{"compound": "the reaction CH2NH* → CHNH* + H* on Al-terminated Ni2Al3(10-11)", "method": "harmonic transition-state theory on r²SCAN+rVV10//rev-vdW-DF2", "remark": "the same calculation in rev-vdW-DF2 missed its lab check on barriers", "log10 of the forward rate constant in s⁻¹ (200 °C)": 6.1, "log10 of the forward rate constant in s⁻¹ (300 °C)": 7.3, "log10 of the forward rate constant in s⁻¹ (400 °C)": 8.2, "log10 of the backward rate constant in s⁻¹ (300 °C, per site at unit coverages)": 4.5, "log10 of the reaction probability per collision from the gas (300 °C)": 0.0}
{"compound": "reaction HMe-amd* → Me-amd* + H* on Ni/Si-terminated NiSi(010) (axes b < a < c)", "system": "HMe-amd: N,N'-dimethylacetamidine, Me-amd: N,N'-dimethylacetamidinate", "method": "harmonic transition-state theory on optB88-vdW//rev-vdW-DF2", "remark": "the same calculation in rev-vdW-DF2 missed its lab check on barriers", "log10 of the forward rate constant in s⁻¹ (200 °C)": 5.5, "log10 of the forward rate constant in s⁻¹ (300 °C)": 6.9, "log10 of the forward rate constant in s⁻¹ (400 °C)": 8.0, "log10 of the backward rate constant in s⁻¹ (300 °C, per site at unit coverages)": 0.9, "log10 of the reaction probability per collision from the gas (300 °C)": 0.0}